Simulation summary

A (100) slab of tetragonal AlInPd2Ba (space group P4/nmm) (9.1 Å film) was studied in DFT-LDA, where its calculated electronic band gap equals 0.00 eV.
A (001) slab of triclinic CuAg8 (space group P-1) (18.3 Å film) was studied in PET-MAD-S 1.6 (machine-learned potential), where its E_surf equals 1.12 J/m^2.
Zn substituting for Al (next to 8 Al and 4 Nb) in Ti2NbAl5 (space group I4/mmm) (1 in 25) was studied in r2SCAN meta-GGA, where its density of states within about 0.4 eV of the Fermi energy equals 0.536 states/eV per atom.
Co at the Ni position (CoNi) in orthorhombic NiPt3 (space group Pmmm) (1 in 8) was studied in r2SCAN meta-GGA (remark: doubtful: it includes the strain energy of another functional's geometry), where its substitution energy E_sub equals -0.19 eV.
rhombohedral Mo3Si5C8 (space group R3m) was studied in HSE06 hybrid DFT, where its density of states within about 0.4 eV of the Fermi energy equals 0.230 states/eV per atom.
Within DFT-LDA, a neutral vacancy on the Zr sublattice (VZr) in tetragonal Ga9Zr2Y (space group P4/mmm) (24-atom cell) (remark: doubtful) is found to have a density of states within about 0.4 eV of the Fermi energy of 0.362 states/eV per atom.
delta-AuSn (space group P63/mmc) was studied in WC, where its density of states within about 0.4 eV of the Fermi energy equals 0.347 states/eV per atom.
Within MS-B86bl, orthorhombic SnGaZnSb3 (space group Imm2) is found to have a density of states within about 0.4 eV of the Fermi energy of 0.095 states/eV per atom.